Calculated properties

Formula	Space group	Case	Functional	Result
KNaTl2I4	P2/m	-3% uniaxial strain along [100]	DFT-r2SCAN	energy relative to the unstrained cell 1.437 meV/atom; uniaxial stress, positive in tension -0.356 GPa
In5GaS8	I-4	-1% uniaxial strain along [110]	PET-OMAD-S (machine-learned potential)	energy relative to the unstrained cell 0.425 meV/atom; uniaxial stress, positive in tension -0.592 GPa
Sn2Ge2STe3	R3m	+3% biaxial strain in the (0001) plane, other dimensions held	DFT-PBEsol	energy relative to the unstrained cell 16.31 meV/atom; mean in-plane stress, positive in tension 3.054 GPa
Ag2CdZrS4	I-42m	-1.5% biaxial strain in the (100) plane, other dimensions held	DFT-PBEsol	energy relative to the unstrained cell 4.395 meV/atom; mean in-plane stress, positive in tension -2.024 GPa
In5NP3As	Imm2	-3% uniaxial strain along [100], other dimensions held	DFT-PBEsol	energy relative to the unstrained cell 8.613 meV/atom; uniaxial stress, positive in tension -4.008 GPa
ordered Cd0.5Zn0.5Te	Pmc2_1	+4.5% shear strain between [100] and [001]	OFR2	energy relative to the unstrained cell 2.803 meV/atom; shear stress 0.652 GPa
Mg2CdZn2S5	I-4m2	-1.5% biaxial strain in the (001) plane	PET-MAD-S 1.6+D3(BJ) (machine-learned potential)	energy relative to the unstrained cell 2.100 meV/atom; mean in-plane stress, positive in tension -1.065 GPa
tetragonal lead titanate	P4mm	+3% biaxial strain in the (100) plane, other dimensions held	DFT-r2SCAN	energy relative to the unstrained cell 13.05 meV/atom; mean in-plane stress, positive in tension 4.804 GPa
GaAl2PAs2	I-4m2	-2% uniaxial strain along [001]	vdW-DF3-opt1	energy relative to the unstrained cell 2.080 meV/atom; uniaxial stress, positive in tension -1.472 GPa
HfO2	Pca21	-2% biaxial strain in the (001) plane	DFT-r2SCAN	energy relative to the unstrained cell 14.05 meV/atom; mean in-plane stress, positive in tension -10.42 GPa
L12 Pt3Sn	-	-0.5% biaxial strain in the (111) plane	MACE-MPA-0 (machine-learned potential)	energy relative to the unstrained cell 0.648 meV/atom; mean in-plane stress, positive in tension -1.257 GPa
titanium orthosilicate	F-43m	+3% biaxial strain in the (001) plane	DFT-r2SCAN	energy relative to the unstrained cell 10.01 meV/atom; mean in-plane stress, positive in tension 2.689 GPa
Hf3S3SeTe2	P31m	+3.38% shear strain between [11-20] and [0001]	rVV10	energy relative to the unstrained cell 0.823 meV/atom; shear stress 0.282 GPa
gahnite (zinc aluminate)	-	-0.75% uniaxial strain along [111]	optB86b-vdW	energy relative to the unstrained cell 0.640 meV/atom; uniaxial stress, positive in tension -2.543 GPa
orthorhombic palladium monosilicide	-	-3.6% biaxial strain in the (100) plane, other dimensions held	PET-OMat-S (machine-learned potential)	energy relative to the unstrained cell 43.60 meV/atom; mean in-plane stress, positive in tension -14.14 GPa
YAlF6	Fm-3m	-3% biaxial strain in the (001) plane	PET-OMat-S (machine-learned potential)	energy relative to the unstrained cell 25.48 meV/atom; mean in-plane stress, positive in tension -9.042 GPa
GaAl2As3	I-4m2	+2% uniaxial strain along [001], other dimensions held	DFT-PBEsol	energy relative to the unstrained cell 2.984 meV/atom; uniaxial stress, positive in tension 2.122 GPa
CsRbAl2S4	C2	-2% uniaxial strain along [010]	MACE-MPA-0 (machine-learned potential)	energy relative to the unstrained cell 0.597 meV/atom; uniaxial stress, positive in tension -0.308 GPa
Ca2AuO2Br	R-3m	-1.5% biaxial strain in the (0001) plane	vdW-DF3-opt2	energy relative to the unstrained cell 3.643 meV/atom; mean in-plane stress, positive in tension -1.944 GPa
FrYSe2	R-3m	+0.8% uniaxial strain along [11-20]	DFT-PBEsol	energy relative to the unstrained cell 0.333 meV/atom; uniaxial stress, positive in tension 0.421 GPa
HPbSeCl	C2/m	+3% biaxial strain in the (001) plane	DFT (LDA)	energy relative to the unstrained cell 3.700 meV/atom; mean in-plane stress, positive in tension 0.848 GPa
tetragonal scheelite bismuth vanadate	-	+1% uniaxial strain along [001]	DFT-PBEsol	energy relative to the unstrained cell 0.469 meV/atom; uniaxial stress, positive in tension 1.174 GPa
Au2SnSb	R-3m	-1.5% biaxial strain in the (11-20) plane	PET-OMat-S (machine-learned potential)	energy relative to the unstrained cell 2.843 meV/atom; mean in-plane stress, positive in tension -1.240 GPa
Zn2Sn2As3Sb	C2	-0.8% biaxial strain in the (001) plane	SG4	energy relative to the unstrained cell 1.081 meV/atom; mean in-plane stress, positive in tension -0.771 GPa